HISS run on hexagonal Ti4AlN3 [P63/mmc], +1.8% [1-100]/[11-20] shear strain finished: theoretical band gap = 0.0 eV; vs experiment: unstrained Ti4AlN3 (P63/mmc): band gap = 0 eV (a metal, no gap)